Computed values

According to PBEsol+D3, cubic zinc peroxide (under biaxial strain of -0.5% in the (110) plane) has a strain energy of 0.443 meV atom⁻¹ and a mean in-plane normal stress in the tension-positive convention of -1.468 GPa.